Simulation summary

Calculations on a Ga dangling bond (backed by two As and one O) near the interface of Al2O3 on Ga-terminated GaAs(001) (0.8 Å into the GaAs from interface 1, the upper cation-terminated (001) face of GaAs against Al2O3, total charge -1, reaction: Ga-H + H in a bond of the channel → bare Ga + H2) with DFT (r2SCAN) (remark: one path at one site in one model; the H2 is bound to the site; an end point may not be fully relaxed; the path dips below its start; not checked against measurements) yield an energy of the initial state relative to the neutral dangling bond alone, H2 in the gas and an electron at the conduction edge of GaAs of -0.36 eV.